Compound	Symmetry	Case	Method	Remark	Result
PdCu2Al	P4/mmm	-	r²SCAN	-	a-axis lattice constant 3.652 Å; lattice constant c 3.874 Å; crystal density 8.371 g/cc; mean distance to the closest neighbouring atom 2.582 Å
L10 FePd	P4/mmm	-	r²SCAN	-	lowest optical phonon frequency at Γ (imaginary shown as negative) 167.1 cm⁻¹
Ag2Ir5	I4/mmm	-	r²SCAN+rVV10	-	cell volume per atom 15 Å³ per atom
SrMgSb	I4/mmm	-	PBEsol	-	ΔHf -0.8 eV/atom
BaIrIn2	Cmcm	-	OFR2	-	computed band-gap energy 0.0 eV
Mg3Lu4Al	P4/mmm	-	HSE06	-	ΔHf -0.2 eV/atom
ordered CaIn3Si0.5Ge0.5	Amm2	-	PBEsol	-	electronic density of states near the Fermi level (within about 0.2 eV) 0.364 states/eV per atom
ordered Hf1.5Zr0.5InC	P-3m1	P-3m1 order with 17% unlike pairs	PET-OMat-S (machine-learned potential)	-	cell volume per atom 18 Å³ per atom
Cd3Mg2Te5	R3m	+2.4% biaxial strain in the (0001) plane, other dimensions held	PBEsol	-	electron band mass 0.09 m₀
CaPdP	P63/mmc	-	HSE06	-	electronic density of states near the Fermi level (within about 0.2 eV) 0.363 states/eV per atom
LiCdBN2	I-4m2	-	PET-OMAD-S (machine-learned potential)	without LO-TO splitting	highest optical phonon frequency at Γ 1674 cm⁻¹
Li5NI2	Immm	-	PBEsol	-	cell volume per atom 20 Å³ per atom